First-principles data

With r2SCAN+rVV10, we obtain for amorphous Si57Mg43 oxide (remark: a learned potential made the glass) a density of 2.671 g/cm³, a Young's modulus of 90.1 GPa, a mean coordination of the cations of 4.32, a mean bond length of 1.814 Å and a formation energy of -2.98 eV/atom.
Calculations on a-Ba-Al-Hf-O (cation ratio Ba:Al:Hf = 36:35:29) with r2SCAN with HSE06's shift (remark: a learned potential made the glass) yield a computed Tauc gap of 5.37 eV and a refractive index at 633 nm of 1.823.
Calculations on amorphous Sn72Si17W11 oxide with DFT (r2SCAN) (remark: a learned potential made the glass) yield a static dielectric constant of 12.4.
With DFT (r2SCAN), we obtain for amorphous Al39Hf34Sr27 oxide (remark: a learned potential made the glass) a static dielectric constant of 12.6.
With hybrid DFT (HSE06), we obtain for a-Si31.7Ti3.3Y1.8O43.5N19.6 (remark: a learned potential made the glass) a computed gap with tail states of 3.16 eV.
Calculations on amorphous silicon-arsenic-tellurium-selenium (14 at.% Si, 15 at.% As, 58.2 at.% Te and 12.8 at.% Se) with r2SCAN+D3 (remark: a learned potential made the glass) yield a formation energy of 0.00584 eV/atom.
Calculations on a-Al-Si-Mg-O (cation ratio Al:Si:Mg = 55:31:14) with r2SCAN with HSE06's shift (remark: a learned potential made the glass) yield a computed Tauc gap of 5.84 eV and a refractive index at 633 nm of 1.596.
Calculations on amorphous Ti42Ta28Hf20Si10 oxide with r2SCAN+rVV10 (remark: a learned potential made the glass) yield a density of 6.070 g/cm³, a Young's modulus of 106 GPa, a mean coordination of the cations of 5.54, a mean bond length of 1.957 Å and a formation energy of -3.25 eV/atom.
Calculations on amorphous Ni63Ta37 with DFT (r2SCAN) (remark: a learned potential made the glass) yield a density of 13.01 g/cm³, a mean coordination of 12.3, a mean bond length of 2.660 Å and a formation energy of -0.151 eV/atom.
With DFT (r2SCAN), we obtain for a-Ga-Zn-Mg-O (cation ratio Ga:Zn:Mg = 63:32:5) (remark: a learned potential made the glass) a static dielectric constant of 11.6.
With r2SCAN+rVV10, we obtain for amorphous Hf71Ta15Y14 oxide (remark: a learned potential made the glass) a density of 8.636 g/cm³, a Young's modulus of 129 GPa, a mean coordination of the cations of 6.38, a mean bond length of 2.115 Å and a formation energy of -3.64 eV/atom.
With r2SCAN+rVV10, we obtain for a-Y-Lu-Si-O (cation ratio Y:Lu:Si = 67:23:10) (remark: a learned potential made the glass) a density of 5.883 g/cm³, a Young's modulus of 109 GPa, a mean coordination of the cations of 6.00, a mean bond length of 2.238 Å and a formation energy of -3.72 eV/atom.
Calculations on a-Hf-La-Al-O (cation ratio Hf:La:Al = 42:30:28) with r2SCAN+rVV10 (remark: a learned potential made the glass) yield a density of 6.784 g/cm³, a Young's modulus of 111 GPa, a mean coordination of the cations of 5.94, a mean bond length of 2.181 Å and a formation energy of -3.62 eV/atom.
With r2SCAN with HSE06's shift, we obtain for amorphous tin-germanium-selenium (12 at.% Sn, 16 at.% Ge and 72 at.% Se) (remark: a learned potential made the glass; this method failed a lab check: Tauc gap, between like materials) a computed Tauc gap of 1.49 eV.
With r2SCAN with HSE06's shift, we obtain for amorphous germanium-tellurium-selenium (22 at.% Ge, 62 at.% Te and 16 at.% Se) (remark: a learned potential made the glass; this method failed a lab check: Tauc gap, between like materials) a computed Tauc gap of 0.605 eV.
Calculations on a-Al20.2La11.9Hf5.3Si3.7O44.1N14.7 with r2SCAN+rVV10 (remark: a learned potential made the glass) yield a density of 5.182 g/cm³, a Young's modulus of 124 GPa, a mean coordination of the cations of 5.17, a mean bond length of 2.133 Å and a formation energy of -2.91 eV/atom.